Computed values

ZrNi5As (#123), constrained to the ZrPd5As lattice by r2SCAN meta-GGA → resistivity from phonons at 300 K (in the basal plane) 74.00 μΩ cm, resistivity from phonons at 300 K (along c) 72.79 μΩ cm, electron-phonon coupling constant λ 0.355, electrons' mean free path at 300 K 3.727 nm